NiRuV (P-6m2, hexagonal) by HISS -> density of states within about 0.2 eV of the Fermi level 0.479 states/eV per atom, mean Fermi velocity 5.057 10⁵ m/s, shear modulus (Hill average) 95.35 GPa, Young's modulus (Hill average) 256.6 GPa, elastic constant C11 459.1 GPa, elastic constant C12 183.8 GPa
CaGa₃Zn (I-4m2, tetragonal) by r2SCAN -> density of states within about 0.2 eV of the Fermi level 0.193 states/eV per atom, Drude plasma energy (mean over directions) 5.222 eV, Drude plasma energy (in the basal plane) 5.915 eV, Drude plasma energy (along c) 3.440 eV, resistivity times mean free path, ρλ (mean over directions) 18.40 10⁻¹⁶ Ω m², resistivity times mean free path, ρλ (in the basal plane) 14.60 10⁻¹⁶ Ω m²